Formula & Symmetry & System & Functional & Remark & Result \\
\hline
intermetallic LaZrCo$_{2}$Pb$_{2}$ & P$\bar{3}$m1, No. 164 & - & MACE-MPA-0 (machine-learned potential) & - & energy of formation -0.26 eV per atom \\
zinc hafnium oxide ZnHfO$_{3}$ & R$\bar{3}$, No. 148 & - & WC & - & computed band gap 3.84 eV \\
intermetallic MnPt$_{2}$ & Immm, No. 71 & at the lattice parameters of VPt$_{2}$ & DFT (r2SCAN) & - & density of states within about 0.2 eV of the Fermi level 0.911 states/eV per atom; mean Fermi velocity 3.916 10⁵ m/s; spin polarisation near the Fermi level 31.69 %; largest spin moment on one atom 3.977 μB \\
AlIn$_{4}$P$_{4}$Sb & Imm2, No. 44 & - & DFT-PBEsol & - & volume 25.9 Å³ per atom \\
intermetallic Rh$_{2}$CoAl$_{3}$ & P4/mmm, No. 123 & - & DFT-PBEsol & - & density of states within about 0.2 eV of the Fermi level 0.300 states/eV per atom; spin polarisation near the Fermi level 15.69 %; shear modulus (Hill average) 115.2 GPa; Young's modulus (Hill average) 291.0 GPa; elastic constant C11 329.4 GPa; elastic constant C12 145.3 GPa \\
indium antimonide In$_{2}$Sb & P6$_{3}$/mmc, No. 194 & - & r2SCAN+SOC & doubtful & density of states within about 0.2 eV of the Fermi level 0.333 states/eV per atom \\
Hg$_{5}$S$_{2}$Se$_{2}$Te & Imm2, No. 44 & - & AM05 & doubtful: it includes the strain energy of another functional's geometry & energy of formation -0.17 eV per atom \\
Ga$_{3}$Hf$_{2}$Ir$_{3}$Mg$_{3}$Ti & Imm2, No. 44 & (001)-plane biaxial strain: +1.2% & DFT (r2SCAN) & - & computed band gap 1.20 eV \\
hafnium tin platinum sulfide HfSn$_{2}$PtS$_{8}$ & C2/m, No. 12 & (100)-plane biaxial strain: -3% & PET-OMAD-S (machine-learned potential) & - & lowest optical phonon at the zone centre (negative if imaginary) -52.28 cm⁻¹ \\
Ti$_{3}$N$_{4}$ (titanium(IV) nitride) & R$\bar{3}$m, No. 166 & - & DFT-PBEsol & - & shear modulus (Hill average) 70.94 GPa; Young's modulus (Hill average) 193.3 GPa; elastic constant C11 401.6 GPa; elastic constant C12 210.4 GPa; elastic constant C13 151.4 GPa; elastic constant C33 315.6 GPa \\
SeTeZr & C2/m, No. 12 & [100] axis strained uniaxially by -1.6% & r2SCAN+rVV10 & - & lattice constant a 14.28 Å; lattice constant b 3.904 Å; lattice constant c 6.724 Å; density 5.821 g/cm³; mean distance to the nearest neighbour 2.755 Å; shortest distance from Se to its first shell of neighbours 2.678 Å \\
francium gallium telluride FrGaTe$_{2}$ & P6$_{3}$/mmc, No. 194 & - & hybrid DFT (HSE06) & - & density 6.493 g/cm³; mean distance to the nearest neighbour 3.124 Å; lattice constant a 4.244 Å; lattice constant c 17.97 Å; mean distance from the Ga site to its 6 nearest neighbours 2.879 Å \\
lanthanum lutetium cobalt silicide LaLuCo$_{2}$Si$_{2}$ & Imma, No. 74 & - & rVV10 & - & density of states within about 0.4 eV of the Fermi level 0.610 states/eV per atom \\
Al$_{2}$AsIn$_{2}$P$_{3}$ & P$\bar{4}$m2, No. 115 & [110] axis strained uniaxially by +1.5% & DD-r2SCANH & - & computed smallest direct gap 2.086 eV \\
Rb$_{2}$HfF$_{6}$ (rubidium hexafluorohafnate) & P$\bar{3}$m1, No. 164 & - & DFT-PBEsol & without LO-TO splitting & top optical phonon 579 cm⁻¹ \\
intermetallic W$_{3}$Al$_{2}$ & P4/mbm, No. 127 & - & optB88-vdW & - & computed band gap 0.00 eV \\
intermetallic Ni$_{2}$AuSn & Fm$\bar{3}$m, No. 225 & - & DFT (r2SCAN) & - & energy of formation -0.06 eV per atom \\
La2Se3 & Pnma & - & r2SCAN+SOC & - & volume 28.4 Å³ per atom \\
Ba$_{3}$GeO$_{3}$S$_{2}$ & R3m, No. 160 & - & DFT (r2SCAN) & doubtful: the cell and its end members may not have kept one structure & energy of mixing from Ba3GeO5 and Ba3GeS5 in the P-43m structure 28.27 meV/atom \\
Br$_{5}$ClRb$_{2}$Zr & I4mm, No. 107 & - & DFT-PBEsol & doubtful & hole mass (harmonic mean over directions) 1.122 m_e \\
intermetallic ScZrMo$_{4}$ & F$\bar{4}$3m, No. 216 & - & hybrid DFT (HSE06) & - & density of states within about 0.2 eV of the Fermi level 0.599 states/eV per atom; shear modulus (Hill average) 65.67 GPa; Young's modulus (Hill average) 176.7 GPa; elastic constant C11 261.7 GPa; elastic constant C12 155.2 GPa; elastic constant C44 75.58 GPa \\
SnHg₂TeSSe & #4 & - & hybrid DFT (HSE06) & - & computed band gap 1.47 eV \\
scandium indium aluminum nitride Sc$_{2}$InAlN$_{4}$ & Pm, No. 6 & (010)-plane biaxial strain: +1% & hybrid DFT (HSE06) & - & computed smallest direct gap 3.032 eV \\
CaCdF4 & P4/mmm & 1 + 1 superlattice & PET-MAD-S 1.6 (machine-learned potential) & - & mean lattice thermal conductivity at 300 K 4.010 W/(m K); lattice thermal conductivity across the c axis at 300 K 4.063 W/(m K); lattice thermal conductivity along the c axis at 300 K 3.904 W/(m K); mean lattice thermal conductivity at 300 K with a single isotope of each element 4.022 W/(m K) \\
AsGeV & I4mm, No. 107 & - & PET-OMat-S (machine-learned potential) & - & bulk modulus 121 GPa \\
BaYLiAg & I4/mmm & - & SevenNet-l3i5 (machine-learned potential) & - & energy of formation -0.09 eV per atom \\
intermetallic ScNb$_{2}$Mn$_{3}$ & P4/mmm, No. 123 & - & DFT-PBEsol & - & elastic constant C13 92.65 GPa; elastic constant C33 311.4 GPa; elastic constant C44 46.02 GPa; largest spin moment on one atom 0.608 μB; Poisson's ratio (Hill average) 0.326; longitudinal speed of sound in a polycrystal 5.913 km/s \\
O$_{6}$Sb$_{2}$SnSr & R3, No. 146 & [0001] axis strained by +4.5%, remaining dimensions unchanged & DFT-PBEsol & - & energy relative to the unstrained cell 2.287 meV/atom; uniaxial stress, positive in tension 1.036 GPa \\
Br$_{2}$PtSe & P2$_{1}$/m, No. 11 & - & rev-vdW-DF2 & - & lowest optical phonon at the zone centre (negative if imaginary) 47.66 cm⁻¹ \\
yttrium aluminum chloride YAlCl$_{6}$ & C2, No. 5 & - & rVV10 & - & lowest optical phonon at the zone centre (negative if imaginary) 43.86 cm⁻¹ \\
magnesium gallium oxide MgGa$_{3}$O & Pm$\bar{3}$m, No. 221 & - & hybrid DFT (HSE06) & without LO-TO splitting & top optical phonon 160 cm⁻¹ \\
Y4HfZrN6 & C2/m & -2.4% biaxial strain in the (001) plane & HSEsol+SOC & - & density of states within about 0.4 eV of the Fermi level 0.153 states/eV per atom; energy relative to the unstrained cell 23.14 meV/atom; mean in-plane stress, positive in tension -12.21 GPa \\